Calculated properties

Formula, Space group, System, observed, Theory, Result
Mg6Hg5, Ibam, -, -, r2SCAN, magnetic moment per atom 0.00 Bohr magnetons per atom
wolframite-type indium orthotantalate, -, -, -, r2SCAN, electronic contribution to the dielectric constant 4.50; lowest optical phonon frequency at Γ 108 cm-1; highest phonon frequency at Γ with the non-analytical term correction 821 cm-1
LiScCu2Sb2, P-4m2, -, -, HSE06, V/N 19.3 Å3/atom
BaNb4O5F, P4/mmm, -, -, PBEsol, magnetic moment per atom 0.00 Bohr magnetons per atom
Cs7AuC58, P2/m, "wavelength: 633, thickness: 10", -, "PBEsol, for the best-conducting or the mean polarisation", ħω_p of the lowest plasmon (most conductive polarisation or polarisation average) 1.86 eV
KTa3S6, R-3, -, -, r²SCAN+rVV10, magnetic moment per atom 0.00 Bohr magnetons per atom
BaLaNb2O6, Fm-3m, -, -, r2SCAN, magnetic moment per atom 0.00 Bohr magnetons per atom
ThAu2Ge2, I4/mmm, -, -, r2SCAN, V/N 20.4 Å3/atom
monoclinic wolframite scandium orthoniobate, -, temperature: 300, -, Boltzmann equation in r²SCAN, "r2SCAN direction-averaged lattice thermal conductivity κL at 300 K 8.5 W/(m K); κ_lat along the lowest-conductivity axis (T = 300 K, BTE, r²SCAN) 5.97 W/(m K); r2SCAN Boltzmann-transport lattice thermal conductivity anisotropy (highest/lowest direction) at 300 K 1.83; ⟨Γ/ω⟩ (phonon BTE, r2SCAN, 300 K) 1.8 %; proportion of κL due to wave-like phonon tunnelling at 300 K (Boltzmann equation, r2SCAN) 6 %"
PdZrSe2S2, R-3m, spin-unpolarized, -, r²SCAN+rVV10, ρ 5.14 g cm⁻³; atomisation energy per atom 4.70 eV per atom
vulcanite CuTe, Pmmn, -, "density 7.09 g/cm³ (orthorhombic, 298 K), cohesive energy 578 kJ/mol, or 3 eV per atom (heats of formation)", r²SCAN+rVV10, ρ 6.99 g cm⁻³; atomisation energy per atom 3.39 eV per atom; density of states at the Fermi energy 0.355 per eV per atom
YMo2Al4, I4/mmm, -, -, "r²SCAN, from the Fermi surface", mean plasma frequency 3.53 eV
RbPbF3 (rubidium lead trifluoride), R3c, -, -, HSE06, calculated minimum direct energy gap 5.68 eV; calculated electronic band gap Eg with SOC included 4.66 eV
Ti2TcRh, Fm-3m, -, -, PBEsol, formation energy -0.74 eV per atom
Hg4TaCl6, C2/m, spin-unpolarized, -, r²SCAN+rVV10, ρ 6.87 g cm⁻³; atomisation energy per atom 2.80 eV per atom; density of states at the Fermi energy 0.065 per eV per atom
NaBaPdH3, P63/mmc, -, -, HSE06, calculated minimum direct energy gap 2.76 eV